DFT results

crystal & symmetry & case & method & remark & ionization energy [eV] & experimental value \\
\hline
CsGaTe2 & C2/c & (11-1) surface, ending in Cs over Te and Cs2Te2, from the bulk band edges & HSE06 & - & 4.9 & - \\
defect chalcopyrite ZnGa2S4 & I-4 & (110) surface, ending in half a plane of GaS2 over ZnGaS2, from the bulk band edges & HSE06 & - & 7.5 & - \\
V2Fe3Ge2 & R3m & (01-12) surface, ending in Fe over 2 Ge, from the bulk band edges & r2SCAN & - & 4.6 & - \\
Hg5O4Cl2 & Ibam & (130) surface, ending in Cl (out of Hg2Cl) over Cl, HgO2, 2 O, Hg, 2 Hg (out of Hg2Cl) and 2 Hg, from the bulk band edges & r2SCAN & - & 6.8 & - \\
Ca4P2O & I4/mmm & (001) surface, ending in Ca over P, from the bulk band edges & r2SCAN & - & 3.6 & - \\
S1 Se1 W1(0001) & #164 & Se termination above W, from the bulk band edges & HSE06 & - & 4.8 & - \\
Ce3CI5 & P-1 & (011) surface, ending in I over I, I, Ce, Ce and CeI, from the bulk band edges & r2SCAN & - & 4.0 & - \\
Be1 Te2 Zn1(010) & #31 & BeTe termination above BeTe, from the bulk band edges & r²SCAN+rVV10 & - & 5.3 & - \\
La4Cu6MnS10 & P-1 & (01-1) surface, ending in Cu over S, from the bulk band edges & HSE06 & - & 5.3 & - \\
Ba3 Ir1 Mn2 O9(101̄1) & #166 & BaO termination above Ba, from the bulk band edges & HSE06 & - & 3.6 & - \\
LiSr4Si4N8F & P4nc & (110) surface, ending in half a plane of N over Si, from the bulk band edges & r2SCAN & - & 4.1 & - \\
F1 O1 Y1(100) & #62 & F termination above Y, from the bulk band edges & r2SCAN & - & 5.6 & - \\
Ba2 Cu1 H6 O6(001) & #14 & O termination above 2 H, Cu, a half-occupied layer of H and O, from the bulk band edges & HSE06 & - & 6.1 & - \\
Be2 Cu1 Ga1 S4(102) & #121 & 2 S termination above CuBe₂GaS₂, from the bulk band edges & HSE06 & - & 6.3 & - \\
Bi2 Mg1 S4(100) & #12 & Bi termination above S, from the bulk band edges & r2SCAN & - & 4.4 & - \\
C8H14N2O9Sr & C2/c & (110) surface, ending in half a plane of O over HN, from the bulk band edges & HSE06 & - & 7.4 & - \\
Zn4MnTe5 & Cm & (010) surface, ending in Zn4MnTe5 over Zn4MnTe5, from the bulk band edges & r²SCAN+rVV10 & - & 5.5 & - \\
Ca2 Mo1 O6 Sc1(101̄) & #14 & O termination above O and O, from the bulk band edges & r²SCAN+U & - & 4.3 & - \\
Dy1 Te2 Tl1(0001) & #166 & a half-occupied layer of Tl termination above Te, from the bulk band edges & HSE06 & 4f levels left out & 3.3 & - \\
Sr3CuIrO6 & C2/c & (010) surface, ending in Sr2O2 over Sr, from the bulk band edges & HSE06 & - & 3.2 & - \\
C₈H₁₂MgN₂O₈(001) & #14 & a half-occupied layer of O termination above H, 2 H, O, C, CHO, CH₂N, MgC₂O₂, CH₂N, CHO, C, O, 2 H, H, 2 O and H, from the bulk band edges & HSE06 & - & 7.8 & - \\
15R-ZnS(011̄2) & - & a half-occupied layer of Zn termination above S, Zn and S, from the bulk band edges & r2SCAN & - & 6.4 & ZnS (phase not stated): ionisation energy 7.5 eV \\
skutterudite Co₂Ge₃S₃(112̄0) & - & S termination above Ge, from the bulk band edges & r2SCAN & - & 4.8 & - \\
Y11Nb3O24 & P1 & (12-1) surface, ending in 5 O over 4 O, from the bulk band edges & r2SCAN & - & 6.3 & - \\